First-principles data

ScPd₂Si₂ [I4/mmm] | vdW-DF-C09 | heat of formation: -0.84 eV/atom
Ag₂Ga₂SeSTe₂ [C2] | vdW-DF3-opt2 | heat of formation: -0.33 eV/atom
KGaC2O6 [R-3] | DFT-PBEsol | heat of formation: -1.72 eV/atom
AlZrZn2 [Amm2] | DFT-HSE06 (remark: doubtful: it includes the strain energy of another functional's geometry) | heat of formation: -0.17 eV/atom
Ca₂Pd₃In [R3̄m] | DFT-HSE06 | heat of formation: -0.84 eV/atom
LiSr2NSe [P4/mmm] | DFT (LDA) | heat of formation: -1.26 eV/atom
LiIn2BiS2 [I-4m2] | PET-OMat-S (machine-learned potential) | heat of formation: -0.53 eV/atom
Ga3AlNAs3 [P3m1] | SevenNet-l3i5 (machine-learned potential) | heat of formation: -0.19 eV/atom
Sr₂Au₄ZnAgAl₄ [C2/m] | AM05 (remark: doubtful: it includes the strain energy of another functional's geometry) | heat of formation: -0.49 eV/atom
Ti6BAs2 [P-62m] | OFR2 | heat of formation: -0.85 eV/atom
NbPdZn2 [P4/mmm] | DFT-PBEsol (remark: doubtful: it relaxed to a cell whose proportions differ from the given one's by over 8%) | heat of formation: -0.29 eV/atom
AgBSe₂ [I4̄2d] | DFT-PBEsol | heat of formation: -0.06 eV/atom